First-principles data

| formula | symmetry | system | method | magnetic moment [μB/atom] |
|---|---|---|---|---|
| CoFe5MnGe | Pm | - | HISS | 2.50 |
| Al2Rh3Fe (101) | P4/mmm | film 11.2 angstroms in thickness | DFT-HSE06 | 0.76 |
| Zn4Pd5Pt4 | - | (110)-oriented film, about 14 Å thick, orientation given in the ordered crystal's axes, with iridium in place of the outermost platinum | DFT-HSE06 | 0.11 |
| CeLuGa2O6 | R32 | - | MVS | 0.10 |
| Ni4PtFe3 | Cmmm | - | DFT (LDA) | 1.37 |
| Cr3TiTe8 | R-3m | - | DFT (LDA) | 0.60 |
| CoSi | Pnma | (100) surface, 7.9 Å film | r²SCAN+rVV10 | 0.47 |
| AuCuPd6V | Cm | - | DFT-PBEsol | 0.06 |
| Mn2Fe3 | C2/m | (100) surface, 5.7 Å film | DFT-PBEsol | 2.11 |
| Cu2SrBa3Si4O14 | Cm | - | DFT-r2SCAN | 0.08 |
| FeZrH | Pmma | - | DFT-HSE06 | 0.51 |
| plutonium telluride (110) | Fm-3m | film 6.5 angstroms in thickness | DFT-PBEsol | 3.00 |